Simulation summary

## Ge in Si(001) at −4% strain under H at Δμ = −0.4 eV
r²SCAN results
surface free energy: 0.723 J/m^2
clearing potential Δμ_clear: -1.03 eV
margin to a phase boundary: 0.29 eV
segregation energy ΔE_seg: -0.0281 eV